{"compound": "LaMnZn11", "space_group": "C2/m", "method": "r2SCAN", "elastic constant (C44) [GPa]": 81.3, "elastic constant (C55) [GPa]": 53.8, "elastic constant (C66) [GPa]": 48.1, "elastic constant (C15) [GPa]": 0.3, "elastic constant (C25) [GPa]": 2.5, "elastic constant (C35) [GPa]": -5.3}
{"compound": "C5H6N2O4", "space_group": "P-1", "method": "r2SCAN+rVV10", "elastic constant (C44) [GPa]": 6.9, "elastic constant (C55) [GPa]": 8.2, "elastic constant (C66) [GPa]": 9.4, "elastic constant (C14) [GPa]": -1.8, "elastic constant (C15) [GPa]": 0.8, "elastic constant (C16) [GPa]": -1.6}
{"compound": "Y2Ni2Cu", "space_group": "C2/c", "method": "r2SCAN", "elastic constant (C11) [GPa]": 113, "elastic constant (C12) [GPa]": 74.4, "elastic constant (C13) [GPa]": 83.7, "elastic constant (C22) [GPa]": 131, "elastic constant (C23) [GPa]": 81.4, "elastic constant (C33) [GPa]": 123}
{"compound": "NiS2F2", "space_group": "P-1", "method": "r2SCAN+rVV10", "elastic constant (C24) [GPa]": 13.7, "elastic constant (C25) [GPa]": -0.8, "elastic constant (C26) [GPa]": 1.9, "elastic constant (C34) [GPa]": 2.9, "elastic constant (C35) [GPa]": 0.7, "elastic constant (C36) [GPa]": -1.5}
{"compound": "ordered Ba0.75Sr0.25S", "space_group": "Cmmm", "method": "r2SCAN+rVV10", "elastic constant (C44) [GPa]": 20.2, "elastic constant (C55) [GPa]": 46.0, "elastic constant (C66) [GPa]": 20.3}
{"compound": "MgZrRh4Zn2", "space_group": "P4/mmm", "method": "r2SCAN", "elastic constant (C11) [GPa]": 281, "elastic constant (C12) [GPa]": 102, "elastic constant (C13) [GPa]": 136, "elastic constant (C33) [GPa]": 246, "elastic constant (C44) [GPa]": 90.2, "elastic constant (C66) [GPa]": 60.1}
{"compound": "MgZnGeO4", "space_group": "Imma", "method": "r2SCAN", "elastic constant (C44) [GPa]": 109, "elastic constant (C55) [GPa]": 109, "elastic constant (C66) [GPa]": 70.5}
{"compound": "Y5Ni2In4", "space_group": "Pbam", "method": "r2SCAN", "elastic constant (C11) [GPa]": 113, "elastic constant (C12) [GPa]": 45.2, "elastic constant (C13) [GPa]": 56.4, "elastic constant (C22) [GPa]": 132, "elastic constant (C23) [GPa]": 49.1, "elastic constant (C33) [GPa]": 97.7}
{"compound": "NbRuB", "space_group": "Pmma", "method": "r2SCAN", "elastic constant (C11) [GPa]": 497, "elastic constant (C12) [GPa]": 233, "elastic constant (C13) [GPa]": 145, "elastic constant (C22) [GPa]": 350, "elastic constant (C23) [GPa]": 252, "elastic constant (C33) [GPa]": 497}
{"compound": "ordered W0.5Mo0.5Te0.5Se1.5", "space_group": "P3m1", "method": "r2SCAN+rVV10", "elastic constant (C11) [GPa]": 180, "elastic constant (C12) [GPa]": 39.0, "elastic constant (C13) [GPa]": 11.4, "elastic constant (C33) [GPa]": 48.0, "elastic constant (C44) [GPa]": 16.5, "elastic constant (C14) [GPa]": 0.0}
{"compound": "Sc6Ge2PTe3", "space_group": "C2/m", "method": "r2SCAN", "elastic constant (C11) [GPa]": 142, "elastic constant (C12) [GPa]": 39.7, "elastic constant (C13) [GPa]": 48.2, "elastic constant (C22) [GPa]": 143, "elastic constant (C23) [GPa]": 48.4, "elastic constant (C33) [GPa]": 131}
{"compound": "SrNi2Al5", "space_group": "Immm", "method": "r2SCAN", "elastic constant (C11) [GPa]": 165, "elastic constant (C12) [GPa]": 54.3, "elastic constant (C13) [GPa]": 34.8, "elastic constant (C22) [GPa]": 173, "elastic constant (C23) [GPa]": 56.6, "elastic constant (C33) [GPa]": 133}
{"compound": "Ca3RhN3", "space_group": "Cmcm", "method": "r2SCAN", "elastic constant (C44) [GPa]": 52.4, "elastic constant (C55) [GPa]": 43.4, "elastic constant (C66) [GPa]": 42.0}
{"compound": "BaZnV2O7", "space_group": "P21/c", "method": "r2SCAN", "elastic constant (C11) [GPa]": 111, "elastic constant (C12) [GPa]": 55.7, "elastic constant (C13) [GPa]": 13.0, "elastic constant (C22) [GPa]": 118, "elastic constant (C23) [GPa]": 36.1, "elastic constant (C33) [GPa]": 71.0}
{"compound": "Mg2NbB6", "space_group": "P6/mmm", "method": "r2SCAN", "elastic constant (C11) [GPa]": 531, "elastic constant (C12) [GPa]": 75.4, "elastic constant (C13) [GPa]": 51.2, "elastic constant (C33) [GPa]": 401, "elastic constant (C44) [GPa]": 155}
{"compound": "AgBiVO5", "space_group": "P-1", "method": "r2SCAN", "elastic constant (C24) [GPa]": 5.6, "elastic constant (C25) [GPa]": 1.6, "elastic constant (C26) [GPa]": 1.7, "elastic constant (C34) [GPa]": 2.2, "elastic constant (C35) [GPa]": -4.8, "elastic constant (C36) [GPa]": 10.3}